monoclinic Y2WMoGe2C (space group Cm, #8), +3% axial strain in the [001] direction
functional: DFT-PBEsol
remark: doubtful: the average over energy may be far from the value at the Fermi level itself, and can even change the other way
density of states within about 0.2 eV of the Fermi level: 0.275 states/eV per atom

monoclinic Ge3SiC (space group Cm, #8)
functional: MS-B86bl
density of states within about 0.2 eV of the Fermi level: 0.032 states/eV per atom

MgTi3Ru4 (space group R-3m), +2% biaxial strain in the (0001) plane
functional: DFT (LDA)
density of states within about 0.2 eV of the Fermi level: 0.642 states/eV per atom

cubic CuNi3S4 (copper nickel sulfide) (space group P-43m, #215)
functional: WC
density of states within about 0.2 eV of the Fermi level: 0.933 states/eV per atom

Ca3Ag4In2 (space group C2/m)
functional: vdW-DF
density of states within about 0.2 eV of the Fermi level: 0.580 states/eV per atom

orthorhombic intermetallic Ba2IrCuCd4 (space group Amm2, #38)
functional: DFT (LDA)
density of states within about 0.2 eV of the Fermi level: 0.496 states/eV per atom

tetragonal CaCrO2 (calcium chromium oxide) (space group P4/mmm, #123)
functional: r2SCAN+SOC
remark: not the ground state
density of states within about 0.2 eV of the Fermi level: 0.358 states/eV per atom
largest spin moment on one atom: 3.106 μB
largest orbital moment on one atom, in size: 0.026 μB

tetragonal intermetallic TiMnCo6 (space group P4/mmm, #123), under biaxial strain of +0.5% in the (001) plane
functional: DFT (LDA)
density of states within about 0.2 eV of the Fermi level: 1.170 states/eV per atom
spin polarisation near the Fermi level: 21.73 %
largest spin moment on one atom: 1.233 μB

hexagonal V2CSb (space group P63/mmc, #194)
functional: r2SCAN+D3(BJ)-ATM
density of states within about 0.2 eV of the Fermi level: 0.945 states/eV per atom

monoclinic TiH4 (titanium hydride) (space group C2/c, #15), under 2 GPa pressure
functional: DFT (LDA)
density of states within about 0.2 eV of the Fermi level: 0.089 states/eV per atom

L12 Ag3In
functional: hybrid DFT (HSE06)
density of states within about 0.2 eV of the Fermi level: 0.249 states/eV per atom
mean Fermi velocity: 14.62 10⁵ m/s

rhombohedral La2FeTe (lanthanum iron telluride) (space group R-3m, #166), with the lattice vectors of La2GaTe
functional: hybrid DFT (HSE06)
density of states within about 0.2 eV of the Fermi level: 0.542 states/eV per atom
spin polarisation near the Fermi level: -4.76 %
largest spin moment on one atom: 2.625 μB

CGeSi3 (space group C2/m), at 8 GPa
functional: DFT-PBEsol
density of states within about 0.2 eV of the Fermi level: 0.138 states/eV per atom

tetragonal intermetallic Mg3CoAu2 (space group P4/mmm, #123)
functional: LAK
density of states within about 0.2 eV of the Fermi level: 0.398 states/eV per atom

V3C (space group Pmmn)
functional: r2SCAN+rVV10
density of states within about 0.2 eV of the Fermi level: 0.552 states/eV per atom

Ru9Al (space group P-6m2), -1.5% biaxial strain in the (11-20) plane, other dimensions held
functional: DFT (r2SCAN)
density of states within about 0.2 eV of the Fermi level: 0.731 states/eV per atom
energy relative to the unstrained cell: 15.43 meV/atom
mean in-plane stress, positive in tension: -12.28 GPa

tetragonal Pb2Cr3As2O2 (space group I-4m2, #119)
functional: TM
remark: doubtful
density of states within about 0.2 eV of the Fermi level: 0.603 states/eV per atom
spin polarisation near the Fermi level: 58.21 %
largest spin moment on one atom: 3.140 μB

Hf3CrAl2C2 (space group P3m1)
functional: BEEF-vdW
remark: doubtful: the average over energy may be far from the value at the Fermi level itself, and can even change the other way
density of states within about 0.2 eV of the Fermi level: 0.465 states/eV per atom

monoclinic HfTi2CrC4 (hafnium titanium chromium carbide) (space group C2/m, #12)
functional: r2SCAN+rVV10
density of states within about 0.2 eV of the Fermi level: 0.279 states/eV per atom
spin polarisation near the Fermi level: 53.29 %
largest spin moment on one atom: 1.979 μB

Y2Ni4AlSi3 (space group P-4m2)
functional: WC
density of states within about 0.2 eV of the Fermi level: 0.543 states/eV per atom

cubic intermetallic VCu3 (space group Fm-3m, #225)
functional: r2SCAN+rVV10
density of states within about 0.2 eV of the Fermi level: 0.530 states/eV per atom
mean Fermi velocity: 3.023 10⁵ m/s

tetragonal intermetallic LaAu4Ga3 (space group P4/mmm, #123)
functional: HISS
density of states within about 0.2 eV of the Fermi level: 0.398 states/eV per atom

tetragonal LaRu2Zn2C (lanthanum ruthenium zinc carbide) (space group P4/mmm, #123)
functional: HSE12
density of states within about 0.2 eV of the Fermi level: 0.338 states/eV per atom
shear modulus (Hill average): 96.79 GPa
Young's modulus (Hill average): 240.9 GPa
elastic constant C11: 355.5 GPa
elastic constant C12: 106.7 GPa
elastic constant C13: 74.01 GPa

tetragonal intermetallic TiFeNi2 (space group I4/mmm, #139)
functional: DFT-PBEsol
density of states within about 0.2 eV of the Fermi level: 0.627 states/eV per atom
mean Fermi velocity: 3.403 10⁵ m/s
spin polarisation near the Fermi level: -48.16 %
shear modulus (Hill average): 95.75 GPa
Young's modulus (Hill average): 247.8 GPa
elastic constant C11: 261.4 GPa

tetragonal intermetallic Fe2AgIn3 (space group P4/mmm, #123)
functional: optPBE-vdW
density of states within about 0.2 eV of the Fermi level: 0.973 states/eV per atom
spin polarisation near the Fermi level: -64.03 %
largest spin moment on one atom: 2.278 μB

Y2Zr2Se3S3 (space group Pm)
functional: DFT (LDA)
remark: doubtful
density of states within about 0.2 eV of the Fermi level: 0.287 states/eV per atom

rhombohedral Pt4GeS5 (space group R-3m, #166)
functional: SOGGA
density of states within about 0.2 eV of the Fermi level: 0.460 states/eV per atom

orthorhombic intermetallic MoIrCo5Al (space group Amm2, #38), under biaxial strain of -1.5% in the (100) plane, other dimensions fixed
functional: DFT (r2SCAN)
remark: doubtful: the average over energy may be far from the value at the Fermi level itself, and can even change the other way
density of states within about 0.2 eV of the Fermi level: 1.066 states/eV per atom

MnPd2Al4 (space group R-3m)
functional: r2SCAN+rVV10
density of states within about 0.2 eV of the Fermi level: 0.339 states/eV per atom
spin polarisation near the Fermi level: 7.11 %
largest spin moment on one atom: 3.562 μB

tetragonal BeAg2PbS4 (beryllium silver lead sulfide) (space group I-42m, #121)
functional: vdW-DF3-opt2
density of states within about 0.2 eV of the Fermi level: 0.431 states/eV per atom

orthorhombic Rb2PdPtO4 (rubidium palladium platinum oxide) (space group Amm2, #38), under biaxial strain of +1.2% in the (100) plane
functional: OFR2
density of states within about 0.2 eV of the Fermi level: 0.784 states/eV per atom

LiIr2AgO6 (space group R3), -1% uniaxial strain along [11-20]
functional: DFT-PBEsol
density of states within about 0.2 eV of the Fermi level: 0.617 states/eV per atom
energy relative to the unstrained cell: 0.460 meV/atom
uniaxial stress, positive in tension: -1.338 GPa